First-principles data

| crystal | space group | functional | result |
|---|---|---|---|
| YRh2Zn3 | Cmcm | r²SCAN | Y 4d PDOS per atom integrated over occupied states 2.2; centroid of the occupied Y 4d PDOS (E_F = 0) -2.51 eV; Rh 4d PDOS per atom integrated over occupied states 8.7; centroid of the occupied Rh 4d PDOS (E_F = 0) -2.40 eV; Zn 3d PDOS per atom integrated over occupied states 10; centroid of the occupied Zn 3d PDOS (E_F = 0) -7.31 eV |
| Ti4NiIr3 | I4/mmm | r²SCAN | Ti 3d PDOS per atom integrated over occupied states 2.8; centroid of the occupied Ti 3d PDOS (E_F = 0) -2.75 eV; Ni 3d PDOS per atom integrated over occupied states 8.8; centroid of the occupied Ni 3d PDOS (E_F = 0) -2.35 eV; Ir 5d PDOS per atom integrated over occupied states 8.0; centroid of the occupied Ir 5d PDOS (E_F = 0) -3.81 eV |
| LaRh2Sn4 | Pnma | r²SCAN | La 5d PDOS per atom integrated over occupied states 2.4; centroid of the occupied La 5d PDOS (E_F = 0) -2.96 eV; La 4f PDOS per atom integrated over occupied states 0.2; centroid of the occupied La 4f PDOS (E_F = 0) -1.78 eV; Rh 4d PDOS per atom integrated over occupied states 8.5; centroid of the occupied Rh 4d PDOS (E_F = 0) -2.65 eV |
| MgCo6As3P | Amm2 | r²SCAN | Co 3d PDOS per atom integrated over occupied states 8.0; centroid of the occupied Co 3d PDOS (E_F = 0) -2.05 eV; As 4s PDOS per atom integrated over occupied states 1.6; centroid of the occupied As 4s PDOS (E_F = 0) -12.52 eV; As 4p PDOS per atom integrated over occupied states 3.8; centroid of the occupied As 4p PDOS (E_F = 0) -5.04 eV |
| Zr2Fe2RhIrAl2 | P-4m2 | r²SCAN | Ir 5d PDOS per atom integrated over occupied states 8.0; occupied Ir 5d band center relative to the valence band maximum -3.54 eV; Al 3p PDOS per atom integrated over occupied states 2.3; occupied Al 3p band center relative to the valence band maximum -3.40 eV |
| Pt2AlSn | P21/m | r²SCAN | Pt 5d PDOS per atom integrated over occupied states 9.0; centroid of the occupied Pt 5d PDOS (E_F = 0) -3.93 eV; Al 3p PDOS per atom integrated over occupied states 2.0; centroid of the occupied Al 3p PDOS (E_F = 0) -4.30 eV; Sn 5s PDOS per atom integrated over occupied states 1.5; centroid of the occupied Sn 5s PDOS (E_F = 0) -7.61 eV |
| Pu3Ga4Al7 | C2/m | r²SCAN | Ga 4p PDOS per atom integrated over occupied states 2.1; centroid of the occupied Ga 4p PDOS (E_F = 0) -3.38 eV; Al 3p PDOS per atom integrated over occupied states 1.9; centroid of the occupied Al 3p PDOS (E_F = 0) -3.69 eV |
| PbSiO3 | P2/c | r²SCAN | Pb 6s PDOS per atom integrated over occupied states 1.8; occupied Pb 6s band center relative to the valence band maximum -5.38 eV; Pb 6p PDOS per atom integrated over occupied states 1.0; occupied Pb 6p band center relative to the valence band maximum -3.09 eV; Si 3p PDOS per atom integrated over occupied states 0.9; occupied Si 3p band center relative to the valence band maximum -4.93 eV |
| In4Ga5 | I4/mmm | r²SCAN | In 5s PDOS per atom integrated over occupied states 1.2; centroid of the occupied In 5s PDOS (E_F = 0) -4.55 eV; In 5p PDOS per atom integrated over occupied states 1.7; centroid of the occupied In 5p PDOS (E_F = 0) -4.07 eV; Ga 4s PDOS per atom integrated over occupied states 1.3; centroid of the occupied Ga 4s PDOS (E_F = 0) -5.08 eV |
| Tl2TiBr5Cl | I4mm | r2SCAN+rVV10 | Tl 6s PDOS per atom integrated over occupied states 2.0; occupied Tl 6s band center relative to the valence band maximum -3.46 eV; Tl 6p PDOS per atom integrated over occupied states 0.7; Ti 3d PDOS per atom integrated over occupied states 2.5; Br 4p PDOS per atom integrated over occupied states 5.3; occupied Br 4p band center relative to the valence band maximum -1.68 eV |
| Ca4LaSe5 | I4/mmm | r2SCAN+rVV10 | La 5d PDOS per atom integrated over occupied states 2.2; La 4f PDOS per atom integrated over occupied states 0.2; centroid of the occupied La 4f PDOS (E_F = 0) -3.17 eV; Se 4p PDOS per atom integrated over occupied states 5.2; centroid of the occupied Se 4p PDOS (E_F = 0) -4.15 eV |
| SrRhPdSb2 | P4/nmm | r²SCAN | Sb 5p PDOS per atom integrated over occupied states 3.6; centroid of the occupied Sb 5p PDOS (E_F = 0) -3.63 eV |
| CaAg2AlF8 | P2/m | r²SCAN | Ag 4d PDOS per atom integrated over occupied states 9.6; occupied Ag 4d band center relative to the valence band maximum -1.65 eV; Al 3p PDOS per atom integrated over occupied states 0.5; occupied Al 3p band center relative to the valence band maximum -4.95 eV; F 2p PDOS per atom integrated over occupied states 5.7; occupied F 2p band center relative to the valence band maximum -3.75 eV |
| V2MnPd9 | P4/mmm | r²SCAN | V 3d PDOS per atom integrated over occupied states 3.7; centroid of the occupied V 3d PDOS (E_F = 0) -1.99 eV; Mn 3d PDOS per atom integrated over occupied states 5.4; centroid of the occupied Mn 3d PDOS (E_F = 0) -3.03 eV; Pd 4d PDOS per atom integrated over occupied states 9.3; centroid of the occupied Pd 4d PDOS (E_F = 0) -2.96 eV |
| Pd2Ag2Al | I4/mmm | r²SCAN | Pd 4d PDOS per atom integrated over occupied states 9.4; centroid of the occupied Pd 4d PDOS (E_F = 0) -3.46 eV; Ag 4d PDOS per atom integrated over occupied states 9.9; centroid of the occupied Ag 4d PDOS (E_F = 0) -4.66 eV; Al 3p PDOS per atom integrated over occupied states 2.2; centroid of the occupied Al 3p PDOS (E_F = 0) -4.33 eV |
| C6H6Cl5NZr | P21/c | r2SCAN+rVV10 | N 2p PDOS per atom integrated over occupied states 4.0; occupied N 2p band center relative to the valence band maximum -6.14 eV; H 1s PDOS per atom integrated over occupied states 0.6; occupied H 1s band center relative to the valence band maximum -6.05 eV; Zr 4d PDOS per atom integrated over occupied states 2.0; occupied Zr 4d band center relative to the valence band maximum -3.59 eV |
| Zr2Pd2Bi | P4/mbm | r²SCAN | Bi 6p PDOS per atom integrated over occupied states 3.5; centroid of the occupied Bi 6p PDOS (E_F = 0) -3.75 eV |
| SiBiP | P3m1 | r2SCAN+rVV10 | Si 3p PDOS per atom integrated over occupied states 2.5; Bi 6s PDOS per atom integrated over occupied states 1.9; centroid of the occupied Bi 6s PDOS (E_F = 0) -10.83 eV; Bi 6p PDOS per atom integrated over occupied states 3.0; centroid of the occupied Bi 6p PDOS (E_F = 0) -2.72 eV; P 3p PDOS per atom integrated over occupied states 3.6 |
| BaPd4Sn12 | Im-3 | r²SCAN | Ba 5p PDOS per atom integrated over occupied states 6.0; centroid of the occupied Ba 5p PDOS (E_F = 0) -13.74 eV; Pd 4d PDOS per atom integrated over occupied states 9.3; centroid of the occupied Pd 4d PDOS (E_F = 0) -3.53 eV; Sn 5s PDOS per atom integrated over occupied states 1.5; centroid of the occupied Sn 5s PDOS (E_F = 0) -6.94 eV |
| Al2Te2Se | Imm2 | r2SCAN+rVV10 | Al 3p PDOS per atom integrated over occupied states 1.8; Te 5s PDOS per atom integrated over occupied states 1.7; occupied Te 5s band center relative to the valence band maximum -11.02 eV; Te 5p PDOS per atom integrated over occupied states 4.3; occupied Te 5p band center relative to the valence band maximum -2.47 eV; Se 4p PDOS per atom integrated over occupied states 4.6 |
| C20H13BrO2S | P-1 | r2SCAN+rVV10 | S 3p PDOS per atom integrated over occupied states 2.7; occupied S 3p band center relative to the valence band maximum -5.51 eV; Br 4p PDOS per atom integrated over occupied states 5.0; occupied Br 4p band center relative to the valence band maximum -2.72 eV |
| Ba2PtP2 | C2/m | r2SCAN+rVV10 | Ba 5p PDOS per atom integrated over occupied states 6.0; centroid of the occupied Ba 5p PDOS (E_F = 0) -13.42 eV; Pt 5d PDOS per atom integrated over occupied states 9.1; centroid of the occupied Pt 5d PDOS (E_F = 0) -3.44 eV; P 3p PDOS per atom integrated over occupied states 4.3; centroid of the occupied P 3p PDOS (E_F = 0) -2.63 eV |
| Sc5ZrIn6 | Immm | r²SCAN | In 5p PDOS per atom integrated over occupied states 2.4; centroid of the occupied In 5p PDOS (E_F = 0) -2.63 eV |
| MnCrTeO6 | C2/c | r2SCAN+U | Mn 3d PDOS per atom integrated over occupied states 4.9; occupied Mn 3d band center relative to the valence band maximum -3.96 eV; Cr 3d PDOS per atom integrated over occupied states 4.0; occupied Cr 3d band center relative to the valence band maximum -2.43 eV; Te 5s PDOS per atom integrated over occupied states 0.7; occupied Te 5s band center relative to the valence band maximum -10.39 eV |
| BaAgZnBi2 | I-4m2 | r2SCAN+rVV10 | Ba 5p PDOS per atom integrated over occupied states 6.0; centroid of the occupied Ba 5p PDOS (E_F = 0) -14.17 eV; Ag 4d PDOS per atom integrated over occupied states 9.9; centroid of the occupied Ag 4d PDOS (E_F = 0) -4.85 eV; Zn 3d PDOS per atom integrated over occupied states 10; centroid of the occupied Zn 3d PDOS (E_F = 0) -7.51 eV |
| Y2Cu4AuGa3 | P-4m2 | r²SCAN | Ga 4s PDOS per atom integrated over occupied states 1.3; centroid of the occupied Ga 4s PDOS (E_F = 0) -6.71 eV; Ga 4p PDOS per atom integrated over occupied states 2.7; centroid of the occupied Ga 4p PDOS (E_F = 0) -2.78 eV |
| CaY2F8 | C2/m | r²SCAN | Y 4d PDOS per atom integrated over occupied states 0.9; occupied Y 4d band center relative to the valence band maximum -2.31 eV; F 2p PDOS per atom integrated over occupied states 5.6; occupied F 2p band center relative to the valence band maximum -1.44 eV |
| HfZrTiNi2Pd2As4 | Pm | r²SCAN | Ni 3d PDOS per atom integrated over occupied states 8.9; centroid of the occupied Ni 3d PDOS (E_F = 0) -2.23 eV; Pd 4d PDOS per atom integrated over occupied states 9.2; centroid of the occupied Pd 4d PDOS (E_F = 0) -3.73 eV; As 4s PDOS per atom integrated over occupied states 1.6; centroid of the occupied As 4s PDOS (E_F = 0) -12.18 eV |
| Ba3In4Ge2 | C2/m | r²SCAN | Ba 5p PDOS per atom integrated over occupied states 6.0; centroid of the occupied Ba 5p PDOS (E_F = 0) -13.97 eV; In 5s PDOS per atom integrated over occupied states 1.2; centroid of the occupied In 5s PDOS (E_F = 0) -5.75 eV; In 5p PDOS per atom integrated over occupied states 2.5; centroid of the occupied In 5p PDOS (E_F = 0) -2.33 eV |
| C8H4N8 | P21 | r2SCAN+rVV10 | C 2p PDOS per atom integrated over occupied states 2.7; occupied C 2p band center relative to the valence band maximum -4.96 eV; H 1s PDOS per atom integrated over occupied states 0.7; occupied H 1s band center relative to the valence band maximum -5.46 eV; N 2p PDOS per atom integrated over occupied states 3.1; occupied N 2p band center relative to the valence band maximum -4.53 eV |
| Ti3Cu4Sn4 | Immm | r²SCAN | Sn 5p PDOS per atom integrated over occupied states 3.3; centroid of the occupied Sn 5p PDOS (E_F = 0) -3.50 eV |
| Mg2ZnMoO6 | R3 | r²SCAN | Zn 3d PDOS per atom integrated over occupied states 9.9; occupied Zn 3d band center relative to the valence band maximum -4.56 eV; Mo 4d PDOS per atom integrated over occupied states 3.3; occupied Mo 4d band center relative to the valence band maximum -4.76 eV; O 2p PDOS per atom integrated over occupied states 5.1; occupied O 2p band center relative to the valence band maximum -2.65 eV |